Calculated properties

At the PBEsol on r2SCAN+rVV10 geometries level, BiScO3 (perovskite) (R3c phase, no external stress, a ≤ b ≤ c in pseudocubic notation) (remark: this method missed its lab check) shows an optical relative permittivity parallel to a of 6.14, a b-axis optical permittivity of 6.14 and a cc component of the high-frequency dielectric tensor ε_∞ of 6.14.
At the ωB97M-V//ωB97X-D3(BJ) level, the gas-phase dissociation InH2(NHtBu)⁺ → InH2⁺ + NHtBu (remark: not checked against measurements) shows a fragmentation energy at 0 K of 2.04 eV.
At the rev-vdW-DF2 level, the O_S defect in freestanding single-layer 2H-MoS2 at +2% biaxial strain shows a ground-state charge for electron chemical potential at midgap of 0.00 e.
According to DFT (PBEsol), the band of the scissor of NH2 bonded to Si (7 modes per cell) at the reacting site before the step N-H* + MoF6 → N-MoF5* + HF on β-Si3N4(0001) with 6.0 NH2/nm² and 6.0 NH/nm² (simulation cell of 1.5 nm²) (remark: not checked against measurements) has an IR intensity per cell with the field normal to the surface of 210 km/mol.
According to transition-state theory on r2SCAN+rVV10, the reaction C5H13O2Si* + H2O → C5H14O3Si + H* at a full inhibitor layer of trimethoxy(propyl)silane (bound by Si(nPr)(OMe)3 + H* → SiC5H13O2* + CH4O; 2.8 per nm²) on amorphous SiO2 with 4.1 OH per nm² (1.45 nm² cell, gas at 10 Pa) (remark: this method missed its lab check on layers' densities and losses; one patch of a glass that a learned potential made; the slab has a lower form) has an activation energy for reaction out of the adsorbed state from the Arrhenius equation at 250 °C of 1.28 eV, a log10 A (s⁻¹), reaction from the adsorbed state, 250 °C of 11.4, a base-10 logarithm of the unimolecular rate constant from the adsorbed state in s⁻¹ at 250 °C of -0.9, a base-10 logarithm of the reverse rate coefficient in s⁻¹ at 250 °C of 4.5 and a log10 of the reactive sticking probability at 250 °C of -13.5.
At the rev-vdW-DF2//r2SCAN+rVV10 level, the reaction O-H* + MoCl5 → O-MoCl4* + HCl at a full inhibitor layer of ethanol (bound by EtOH + OH* → C2H5O* + H2O; 5.6 per nm²), less one molecule per cell, on Cu2O(100) with a bridging OH density of 5.6 nm⁻², as a model of the native oxide on Cu (supercell area of 1.43 nm²) (remark: not checked against measurements; the separated products may be too high) shows a ΔE_r for non-interacting reactants going to non-interacting products of -0.62 eV.
According to TASK on r2SCAN geometries, the I2-type BSF on (0001) in GaP in No. 186 (image separation of 51 Å) (remark: not checked against measurements; a shift away from the gap comes only from the repetition) has a calculated decrease in band gap of 0.013 eV, a VBM shift relative to the perfect crystal of -0.007 eV and an E_CBM − E_CBM(perfect crystal) of -0.020 eV.
At the transition-state theory on r2SCAN-D4//PBE0-D3(BJ) level, the gas-phase reaction Co(dmap)3 + H2O → Co(OH)(dmap)2 + Hdmap (dmap: 1-dimethylamino-2-propoxo) (remark: not checked against measurements; the saddle lies below the separated products; a ground state's spin is unsure; the barrier from the reactants' complex may be much higher) shows a log10 k_eff (s⁻¹) per molecule at 100 Pa co-reactant pressure and 200 °C of 1.5, a log10 k_eff (s⁻¹) per molecule at 100 Pa co-reactant pressure and 300 °C of 1.6 and a log10 k_eff (s⁻¹) per molecule at 100 Pa co-reactant pressure and 400 °C of 1.7.
At the rev-vdW-DF2 level, the reaction Ru(EtCp)(dmpd)* → Ru(CH3C(CH)CHC(CH2)CH3)(EtCp)* + H* on Ru(0001) precovered with 1.3 (EtCp) per nm² (1.59 nm² cell, dmpd: 2,4-dimethylpentadienyl) (remark: this method missed its lab check on clean surfaces' barriers; the barrier may be too high, as the path starts above the reactants' lowest state; any barrier to entering the layer is left out) shows an apparent activation barrier, referenced to the gas-phase reactant of -0.49 eV.
According to r2SCAN+rVV10, the band of the bend of OH bonded to two Hf (mixed with the antisymmetric Hf-O stretch of O bonded to three Hf; the 3rd highest in wavenumber of 5 such; one mode per cell) at the reacting site after the step O-HfCl3* + H2O → O-HfCl2(OH)* + HCl (earlier: HfCl4 binds at O-H and loses Cl as HCl) on hydroxylated monoclinic HfO2(-111) with terminal and bridging OH densities of 2.3 and 2.3 nm⁻² respectively (simulation cell of 1.3 nm²) (remark: the product may have lower forms) has a relative contribution of the named vibration to the band of 69 %.
At the RPBE + harmonic transition-state theory on rescaled r2SCAN geometries and vibrations level, Cl migration by the interstitial mechanism in W in Im-3m (under 1 bar each of HCl and H2, as if the solution stayed dilute and no compound formed) (remark: not checked against measurements) shows a log₁₀ of the permeability Φ (atoms m⁻¹ s⁻¹) at 100 °C of -110.5, a log₁₀ of the permeability Φ (atoms m⁻¹ s⁻¹) at 400 °C of -53.8 and a log₁₀ of the permeability Φ (atoms m⁻¹ s⁻¹) at 800 °C of -27.4.
At the RPBE//rev-vdW-DF2 level, the reaction Co(iPr-dad)2(g) + SiHCl3(g) → CoSi(s) + 2 CH3CN(g) + C2H4(g) + 5 C2H2(g) + 2 H2(g) + 3 HCl(g) + 2 NH3(g) (iPr-dad: 1,4-diisopropyl-1,4-diazabutadiene) (remark: this method missed its lab check, putting depositions too far uphill) shows an electronic contribution to the reaction energy of 13.50 eV, a Δ_rG at 200 °C, p_i = 1 bar for every gas of 2.42 eV, a Δ_rG at 300 °C, p_i = 1 bar for every gas of 0.42 eV and a Δ_rG at 400 °C, p_i = 1 bar for every gas of -1.59 eV.
According to r2SCAN+rVV10//rev-vdW-DF2, the dissociation of adsorbed RhCl(CO)2 to adsorbed RhCl(CO) and CO on the Rh(111) surface with NH preadsorbed at a coverage of 4.0 nm⁻² (A = 1.01 nm²) (remark: the same calculation in rev-vdW-DF2 missed its lab check on clean surfaces' barriers; the barrier may be too high, as the path starts above the reactants' lowest state; the layer rearranges into a higher form than its reference, and a lower one may exist; the saddle is mainly another motion than the bond's breaking; the slab's lower magnetic state isn't used) has a reaction barrier measured from the adsorbed reactant of 0.41 eV, an apparent activation barrier, referenced to the gas-phase reactant of -3.54 eV and a transition-state energy relative to that on the clean surface, both referenced to the gas phase of 0.28 eV.
According to rev-vdW-DF2, SiF3 adsorbed on the Si-terminated C54 TiSi2(111) surface (remark: this method missed its lab check) has a formation energy referenced to gas-phase HF, SiH4 and H2 of -4.36 eV.
At the RPBE//rev-vdW-DF2 level, the reaction Ti(CH3CH(CH3)OH)N* → TiN* + CH3CH(CH3)OH* on N/Ti-terminated TiN(100) (remark: this method puts whole depositions too far uphill) shows a reaction energy for separately adsorbed reactants and products of 0.55 eV.
According to B2GP-PLYP-D3(BJ)//ωB97X-D3(BJ), gaseous MoCl3(PMe3)⁺ (triplet, cation of: trichloro(trimethylphosphine)molybdenum) (remark: the singlet is spin-contaminated, so the true gap is probably about twice this) has a ΔE_elec(singlet − triplet) of 0.35 eV.
According to r2SCAN meta-GGA, Hf0.5Zr0.5O2 (monoclinic, P21/c) (lattice-matched to the polar phase's (111) plane under +3% biaxial strain, own minimum-energy orientation, cation disorder from a single Hf16Zr16O64 SQS) (remark: not checked against measurements) has an energy difference from the polar Pca2_1 film, E − E_film(Pca2_1) of -54.2 meV per formula unit.
At the r2SCAN meta-GGA level, an O atom (bonded to 1 In and 2 Ga; 3.02 Å from the defect) at interstitial H (charge -1; as H on metal; nearest metals In at 1.7 Å, In at 2.0 Å, Ga at 3.2 Å, Ga at 3.5 Å and In at 3.5 Å) in amorphous In-Ga oxide (In:Ga = 1:1) (remark: not checked against measurements; a learned potential made the glass; usually not the lowest form at this charge; includes a lasting rearrangement of the glass; without the cell's charged background, about 0.2 eV higher per unit of positive charge; with the core hole its sign may differ) shows an initial-state contribution to the O 1s binding energy shift from the average over O atoms in the defect-free film of 0.05 eV and an initial-state O 1s core-level binding energy shift relative to the same atom in the defect-free structure of -0.33 eV.
According to r2SCAN+rVV10, ZrO2 with the monoclinic P21/c structure, Ga acceptors on 6.25% of the cation sublattice, O-site vacancies (1.56%) providing charge compensation (lattice-matched to the polar phase's (001) plane under 0% biaxial strain, own minimum-energy orientation, cation disorder from a single Zr30Ga2O63 SQS) has a mean Bader net atomic charge on gallium of 1.99 e, a mean Bader net atomic charge on zirconium of 2.68 e and a mean Bader net atomic charge on oxygen of -1.34 e.
At the DFT (PBEsol) level, Co migration in bulk fcc Cu (remark: the same calculation in r2SCAN missed its lab check) shows an E_m of the substitutional Co–Cu vacancy pair of 1.11 eV.
At the r2SCAN meta-GGA level, an In atom (bonded to 5 O; 3.11 Å from the defect) at interstitial H (charge -1; as H on metal; nearest metals Zn at 1.6 Å, Zn at 1.8 Å, Ga at 2.8 Å, Ga at 3.0 Å and In at 3.1 Å) in amorphous InGaZnO4 (cooled at 3 K/ps) (remark: not checked against measurements; a learned potential made the glass; usually not the lowest form at this charge; without the cell's charged background, about 0.2 eV higher per unit of positive charge; with the core hole its sign may differ) shows an initial-state contribution to the In 1s binding energy shift from the average over In atoms in the defect-free film of 0.31 eV and an initial-state In 1s core-level binding energy shift relative to the same atom in the defect-free structure of -0.12 eV.
At the HSE06 hybrid DFT level, B_{i} in Si (charge 0, spin 1/2, about Cs symmetry, nucleus: Si with 4 Si at 2.32 to 2.35 Å, 6.67 Å from the atom with the most spin) (remark: this charge is never the stable one) shows a Voronoi atomic spin population ρ of 0.021 electrons, a l = 0 projected spin population in the atom's PAW sphere of 0.002 electrons, an integrated p spin density inside the atomic PAW sphere of 0.004 electrons and an integrated d spin density inside the atomic PAW sphere of 0.002 electrons.
At the HSE06 on r2SCAN geometries level, an O atom (bonded to 3 Ga; to 4 Ga without the defect; 2.34 Å from the defect) at an O vacancy holding one H (charge +1; as H on metal; the missing O was bonded to 2 Ga and 2 Zn; nearest metals Ga at 1.9 Å, Zn at 2.0 Å, Zn at 2.3 Å, Ga at 2.4 Å and Ga at 3.2 Å) in amorphous Ga-Zn oxide (Ga:Zn = 5:1) (remark: such values missed their lab check; a learned potential made the glass) shows an oxygen-17 quadrupolar coupling C_Q of 5.75 MHz.
At the rev-vdW-DF2//r2SCAN+rVV10 level, the ligand transfer F* + TiCl4 → Cl* + TiFCl3, which hands Cl to a top Al atom (originally bonded to 4 F and 2 O) on AlOF in the amorphous phase (cell area 1.39 nm²) (remark: not checked against measurements; one site of one small amorphous model; the product has a lower form; the starting site has a lower form) shows an energy change of reaction, separated reactants to products after desorption of 1.07 eV and a desorption energy of the product molecule of 1.29 eV.
At the B2GP-PLYP-D3(BJ)//ωB97X-D3(BJ) level, the gas-phase dissociative electron attachment e⁻ + TeHMe → TeMe⁻ + H (remark: not checked against measurements) shows a thermochemical threshold at 0 K of 0.99 eV.
At the a mean-field microkinetic model on optB88-vdW//rev-vdW-DF2 (worse than guessing on published processes) level, thermal atomic layer deposition of RhSi from RhF6 and then SiH3Cl on the silicon-terminated RhSi(011) surface (MnP structure, b < a < c) (doses: 10 Pa for 2 s then 100 Pa for 10 s, with 5 s purges) (remark: this model missed its lab check; some by-products' volatility is assumed; saturation is unsure, as dense layers rebuild the surface; no growth of RhSi; that may be false, as this functional puts deposition too far uphill; not yet steady) shows a net Rh deposition per ALD cycle at 100 °C of 0.065 atoms/nm² and a net Si deposition per ALD cycle at 100 °C of 0.00 atoms/nm².
According to r2SCAN meta-GGA, an O atom (bonded to 1 In and 2 Ga; 3.61 Å from the defect) at interstitial H (charge +1; as a hydroxyl; nearest metals Ga at 2.4 Å, Zn at 2.7 Å, In at 2.7 Å, Ga at 2.8 Å and In at 3.0 Å) in amorphous In-Ga-Zn oxide (In:Ga:Zn = 1:2:1) (remark: such values missed their lab check; a learned potential made the glass) has an oxygen-17 quadrupolar coupling C_Q of 5.93 MHz and a quadrupole asymmetry parameter η of 0.65.
At the r2SCAN meta-GGA level, S_{Se} in ZnSe shows a Bader charge of the S atom in charge state 0 of -0.96 e.
According to harmonic transition-state theory on optB88-vdW//rev-vdW-DF2, MoO2(CH3)F* → MoO2F* + CH3* on Mo(110) (remark: the same calculation in rev-vdW-DF2 missed its lab check on barriers) has a log10(k_1/s⁻¹), forward step, T = 200 °C of 10.7, a log10(k_1/s⁻¹), forward step, T = 300 °C of 11.2, a log10(k_1/s⁻¹), forward step, T = 400 °C of 11.5 and a 300 °C reverse rate constant per site at unit coverages, log10(k/s⁻¹) of 5.4.
At the scalar-relativistic PBE0 level, the Ne–Xe pair (neutral atoms, isolated) (lowest electronic state obtained, classical binary collision, repulsive part of the potential only, energy in the centre-of-mass frame) (remark: the same calculation in r2SCAN missed its lab check on noble gases' repulsion below 80 eV) shows a cross section for momentum transfer at an energy of 100 eV of 3.61 Å², a cross section for momentum transfer at an energy of 300 eV of 2.16 Å², a cross section for momentum transfer at an energy of 1000 eV of 1.06 Å² and a cross section for momentum transfer at an energy of 3000 eV of 0.494 Å².
At the transition-state theory on ωB97M-V//r2SCAN+rVV10 level, the ligand transfer F* + TiCl4 → Cl* + TiFCl3, which hands Cl to a top Zr atom (originally bonded to 5 F and 3 O) on fluorinated monoclinic ZrO2(-111), with 18.0 F per nm² (1.33 nm² cell) (remark: r2SCAN+rVV10 missed its lab check on barriers; a higher saddle may lie on the way; a lower path may exist; the products lie above the transition state; the starting site has a lower form; the surface is metastable, as it has a lower form) shows a log10 of the rate per vacant site in s⁻¹ for barrier crossing from the gas phase, 1 Torr and 150 °C of 2.0, a log10 of the rate per vacant site in s⁻¹ for barrier crossing from the gas phase, 1 Torr and 250 °C of 1.7, a log10 of the rate per vacant site in s⁻¹ for barrier crossing from the gas phase, 1 Torr and 350 °C of 1.5, a log10 of the first-order rate constant in s⁻¹ for reaction of the adsorbed reactant at 150 °C of 2.8, a log10 of the first-order rate constant in s⁻¹ for reaction of the adsorbed reactant at 250 °C of 4.9 and a log10 of the first-order rate constant in s⁻¹ for reaction of the adsorbed reactant at 350 °C of 6.2.
According to LAK on r2SCAN geometries, an O atom (bonded to 2 In and 2 Zn at 1.99 to 2.31 Å) in amorphous indium gallium zinc oxide with an atomic ratio of In:Ga:Zn = 1:1:2 (quenched structure 5, no defects) (remark: such values missed their lab check; a learned potential made the glass) has an oxygen-17 quadrupolar coupling C_Q of 1.33 MHz.